Simulation summary

At the r2SCAN+rVV10 level, the reaction CH3* → CH2* + H* (decomposition of an adsorbed fragment; the group's H moves to a surface Ga atom that is two bonds from its site, and its C atom bonds to a surface Sb atom that is bonded to its site) at two bonded surface atoms (Ga-CH3 and Sb-H) on otherwise clean (110)-oriented GaSb surface (periodic surface cell, 1.58 nm²) (remark: a structure isn't fully relaxed) shows a d(H–Ga) at the TS (bond formed) of 1.67 Å, a d(C–Sb) at the TS (bond formed) of 3.12 Å, a TS bond length of the C–H bond that is cleaved of 2.03 Å and a lower limit of the transition-state imaginary frequency of 914 cm⁻¹.